First-principles data

Q: What does HSE06 give for Gd3GaO in Pm-3m (remark: not the ground state)?
A: The bulk modulus is 78 GPa.

Q: What does GFN1-xTB (tight binding) give for Ga5PAs4 in I-4?
A: The bulk modulus is 59 GPa.

Task: estimate the r²SCAN result for strontium ruthenium iridium oxide (SrRuIrO₆) in #149 (remark: doubtful).
Answer: bulk modulus 103 GPa

Q: What does rVV10 give for CoTeI in Pmmn?
A: The bulk modulus is 33 GPa.

Q: What does vdW-DF2 give for BaSrSn in F-43m?
A: The bulk modulus is 21 GPa.

Q: What does SevenNet-l3i5 (machine-learned potential) give for strontium lead fluoride (SrPbF₆) in #148?
A: The bulk modulus is 27 GPa.

Q: What does PET-OMat-S (machine-learned potential) give for manganese iron boride (Mn₃FeB₄) in #6?
A: The bulk modulus is 235 GPa.

Q: What does PBEsol give for beryllium mercury zinc telluride (BeHgZnTe₃) in #44?
A: The bulk modulus is 50 GPa.

Q: What does PET-OMat-S (machine-learned potential) give for intermetallic NbIrCo in #194?
A: The bulk modulus is 247 GPa.

Task: estimate the MACE-MPA-0 (machine-learned potential) result for intermetallic K₃Ag₃Bi₂ in #166.
Answer: bulk modulus 21 GPa

Q: What does PBEsol give for intermetallic Zr₃Bi₂ in #166?
A: The bulk modulus is 80 GPa.

Q: What does PBEsol give for cadmium aluminum bismuth telluride (CdAlBiTe) in #160?
A: The bulk modulus is 42 GPa.

Task: estimate the PBEsol result for Ta3PtB4 in Pmmm.
Answer: bulk modulus 302 GPa

Task: estimate the PBEsol result for ordered Ta₀.₅Nb₀.₅Pd in #123.
Answer: bulk modulus 222 GPa

Task: estimate the rVV10 result for tin lead oxide (Sn₅PbO₈) in #2.
Answer: bulk modulus 37 GPa

Q: What does PBEsol give for cesium lithium iridium chloride (Cs₂LiIrCl₆) in #164?
A: The bulk modulus is 13 GPa.